Calculations on In substituting for Mo in WMoSTe3 [P3m1] (1 in 4) with HSE06 (remark: doubtful: the moment doesn't fit the electron count, so bands are partly filled on this k-mesh) yield a calculated gap between the highest occupied and lowest unoccupied levels of 0.000 eV, a total spin moment per cell of 1.5 μB and a largest local spin magnetic moment μ_spin of 0.346 μB.
Calculations on hcp Ru with PBE yield a density of states within about 0.4 eV of the Fermi energy of 0.817 states/eV per atom.
Calculations on CoNiSi4 [R-3m] with PBE yield a density of states within about 0.2 eV of the Fermi energy of 0.194 states/eV per atom.
With LDA, we obtain for a 2D slab of CdCl₂ [R3̄m, no. 166] (5-layer) an average electron effective mass of 0.35 m_0.
Calculations on the (112̄0) face of B₂NP [R3m, no. 160] (film thickness 7.3 Å) with PBE yield an EA of 4.81 eV.
With PET-OMat-S (machine-learned potential), we obtain for titanium at the zirconium position (TiZr) in Mg₂ZrO₄ [Imma, no. 74] (1/4 substitution) an energy of substitution of 0.80 eV.
With LDA, we obtain for a neutral phosphorus-site vacancy (VP) (next to 3 Mo, 1 Ta and 2 W) in TaWMo₂P₄ [Cm, no. 8] (periodic cell with 24 atoms) a density of states within about 0.4 eV of the Fermi energy of 0.537 states/eV per atom.
Calculations on the (001) face of rutile-type ZrO₂ (film thickness 6.5 Å) with HSE06@PBE yield an EA of 1.78 eV. As measured, ZrO2 (phase not stated) has an electron affinity of 2.5 eV.